Simulation summary

At the CHGNet 0.3.0 (machine-learned potential) level, In₃AlP₃As (Amm2) (+1.2% biaxial strain parallel to (010)) shows an E_strain of 1.030 meV/atom and an average in-plane stress (σxx + σyy)/2 (tensile > 0) of 0.540 GPa.
At the MACE-MPA-0 (machine-learned potential) level, HgTe (P3221) (+1.2% shear strain between [11-20] and [0001]) shows an E_strain of 0.197 meV/atom and a shear component of the stress tensor of 0.158 GPa.
According to PBEsol+D3, Cd4MgS4Se (R3m) (+2.4% biaxial strain in the (11-20) plane, other dimensions held) has an E_strain of 12.62 meV/atom and an average in-plane stress (σxx + σyy)/2 (tensile > 0) of 3.309 GPa.
At the LDA level, rhombohedral Al4C3 (R-3m) (+5.4% shear strain between [0001] and [11-20]) shows an E_strain of 11.36 meV/atom and a shear component of the stress tensor of 6.083 GPa.
At the r²SCAN level, In₅AlP₄Sb₂ (P3m1) (under uniaxial strain of +0.75% in the [11̄00] direction) shows an E_strain of 0.201 meV/atom and a uniaxial stress σ (positive in tension) of 0.455 GPa.
At the r²SCAN level, SrMgAl₄ (P6/mmm) (under uniaxial strain of -1% in the [112̄0] direction) (remark: doubtful: the k-mesh, or the interpolation on it, may be too coarse) shows an E_strain of -0.239 meV/atom and a uniaxial stress σ (positive in tension) of 0.346 GPa.
At the Stillinger-Weber (force field) level, Hg₃ZnSe₄ (R3m) (+2% biaxial strain parallel to (112̄0)) shows an E_strain of 5.663 meV/atom and an average in-plane stress (σxx + σyy)/2 (tensile > 0) of 1.703 GPa.
At the GFN1-xTB (tight binding) level, InGa₄P₅ (R3m) (uniaxially strained by +2% along [0001], zero transverse strain) shows an E_strain of 3.927 meV/atom and a uniaxial stress σ (positive in tension) of 2.673 GPa.
At the GGA-PBEsol level, CdZn₃Se₃Te (Pmm2) (under uniaxial strain of +2.4% in the [010] direction) shows an E_strain of 2.825 meV/atom and a uniaxial stress σ (positive in tension) of 1.494 GPa.
At the r²SCAN+D4 level, AlPS₄ (I4̄) (-2% biaxial strain parallel to (001)) shows an E_strain of 1.414 meV/atom and an average in-plane stress (σxx + σyy)/2 (tensile > 0) of -0.484 GPa.
At the rigid-ion Morse (force field) level, Ba2SrO3 (Immm) (-3% uniaxial strain along [010]) shows an E_strain of 8.543 meV/atom and a uniaxial stress σ (positive in tension) of -4.956 GPa.
According to CHGNet 0.3.0 (machine-learned potential), MgInGa4S8 (F-43m) (-2% uniaxial strain along [111]) has an E_strain of 1.289 meV/atom and a uniaxial stress σ (positive in tension) of -1.000 GPa.